DFT results

* C8H8CoN4O2S2 (P21/c), (010) surface, ending in H over H and C: r2SCAN+rVV10 cleavage energy 14.5 meV/Å², tensile surface stress averaged over directions 0.0 N/m
* ScNb2Al4 (I4/mmm), (101) surface, ending in 2 Al over Nb: r2SCAN meta-GGA work function 4.5 eV
* ScTaO4 (Pnc2), neutral Ta vacancy, Ta-rich: r2SCAN meta-GGA unrelaxed formation energy 19.85 eV, change of net moment 1 μB
* monoclinic Rb2LiLa(BO3)2(10-2) slab (P21/c), outermost layer Li, subsurface O, from the bulk band edges: HSE06 hybrid DFT electron affinity -0.2 eV
* CsNaMoO4·2H2O (P212121), (001) surface, ending in O over O and H, from the bulk band edges: r2SCAN meta-GGA electron affinity 2.2 eV
* Ru4Al3B2 (P4/mmm), (100) surface, ending in Ru2Al over Al and, on the other side, ending in Al over 2 B: r2SCAN meta-GGA mean surface energy 2.41 J/m², mean tensile surface stress averaged over directions 0.6 N/m
* rhombohedral MgZnTe2(11-20) slab (R3m), outermost layer MgZnTe2, subsurface MgZnTe2, from the bulk band edges: HSE06 hybrid DFT electron affinity 3.6 eV
* monoclinic HfSe3 (P21/m), phosphorus-on-selenium substitution (P_Se), at (0.61, 0.25, 0.83) on a 2e lattice site: DD-RSH-CAM transition level above valence band (0/-1) 0.55 eV, transition level below conduction band (0/-1) 0.46 eV
* tetragonal TlS(301) slab (I4/mcm), outermost layer S, subsurface 2 Tl, from the bulk band edges: r2SCAN+rVV10 ionization energy 4.8 eV
* Ba5P4 (Cmce), (100) surface, ending in P over 2 Ba: r2SCAN+rVV10 surface energy 0.8 J/m²
* β-Ga2O3 (C2/m), calcium-on-gallium substitution next to a gallium-site vacancy (Ca_Ga–V_Ga): HSE06 hybrid DFT (remark: Ca_Ga–v_Ga(+3) can rearrange into a lower defect; the host may rearrange around Ca_Ga–v_Ga(+3); Ca_Ga–v_Ga can rearrange into a lower defect; v_Ga(+2) can rearrange into a lower defect; the host may rearrange around v_Ga(+2); v_Ga can rearrange into a lower defect) binding energy (positive if they attract) (Fermi level at the host's own trapped hole's level) 1.18 eV
* tetragonal Cd4TeSeS2 (I-42m), praseodymium-on-cadmium substitution (Pr_Cd), at the chemical potential limit most favorable to the defect: r2SCAN+rVV10 with HSE06 band edges formation energy with Fermi level at valence band top (charge +1) 0.05 eV, formation energy with Fermi level at valence band top (charge 0) 1.62 eV
* HfSiO4 (I41/amd), B on Si's site next to Si on Hf's site: HSE06 hybrid DFT (remark: the host may rearrange around B_Si–Si_Hf(+2)) transition level above valence band (+2/0) 0.49 eV, transition level below conduction band (+2/0) 6.75 eV
* trigonal Ag2CrO2(0001) slab (P-3m1), outermost layer O, subsurface Cr: r2SCAN meta-GGA work function 6.9 eV
* cubic spinel ZnAl2S4, interstitial sulfur (S_i), at the chemical potential limit most favorable to the defect: r2SCAN with HSE06 band edges formation energy with Fermi level at valence band top (charge +4) 1.53 eV, formation energy with Fermi level at valence band top (charge +3) 1.44 eV, formation energy with Fermi level at valence band top (charge +2) 1.45 eV, formation energy with Fermi level at valence band top (charge +1) 1.66 eV, formation energy with Fermi level at valence band top (charge 0) 2.65 eV, formation energy with Fermi level at valence band top (charge -1) 6.50 eV
* stannite-type Cu2ZnSnS4, magnesium-on-copper substitution (Mg_Cu), at the chemical potential limit most favorable to the defect: r2SCAN with HSE06 band edges formation energy with Fermi level at valence band top (charge +1) -0.06 eV, formation energy with Fermi level at valence band top (charge 0) 1.08 eV
* orthorhombic SrZn2(011) slab (Imma), outermost layer Sr, subsurface Zn: r2SCAN meta-GGA outer atoms move out from slab middle (Sr) 0.11 Å
* monoclinic ZrO2, lanthanum-on-zirconium substitution next to a scandium-on-zirconium substitution (La_Zr–Sc_Zr): HSE06 hybrid DFT (remark: the host may rearrange around La_Zr–Sc_Zr(+1); a lower state of La_Zr–Sc_Zr(+1) may be missing; the host may rearrange around La_Zr–Sc_Zr(0)) transition level above valence band (+1/0) 0.69 eV, transition level below conduction band (+1/0) 4.51 eV
* alpha-SnO (P4/nmm), gallium-on-tin substitution next to an oxygen-site vacancy (Ga_Sn–V_O): HSE06 hybrid DFT metastable transition level above valence band (+1/0) 0.61 eV, metastable transition level below conduction band (+1/0) 0.00 eV, metastable transition level above valence band (0/-1) 0.47 eV, metastable transition level below conduction band (0/-1) 0.14 eV
* orthorhombic GeSe2(010) slab (Fdd2), outermost layer Se, subsurface Se and Ge, from the bulk band edges: r2SCAN+rVV10 electron affinity 4.2 eV
* Ge3F8 (P21/c), interstitial H: r2SCAN+rVV10 with HSE06 band edges transition level above valence band (+1/-1) 3.20 eV, transition level below conduction band (+1/-1) 2.67 eV
* monoclinic HfO2, carbon-on-oxygen substitution next to a lutetium-on-hafnium substitution (C_O–Lu_Hf): r2SCAN meta-GGA transition level above valence band (+3/+2) 1.78 eV, transition level above valence band (+2/0) 2.32 eV, transition level above valence band (0/-3) 2.64 eV
* L21 Co2TiGa(100) slab, outermost layer 2 Co, subsurface TiGa and, on the other side, outermost layer TiGa, subsurface 2 Co: r2SCAN meta-GGA mean surface energy 2.74 J/m², mean tensile surface stress averaged over directions 3.6 N/m
* orthorhombic SrH2(100) slab, outermost layer H, subsurface H and Sr: r2SCAN meta-GGA tensile surface stress averaged over directions 0.5 N/m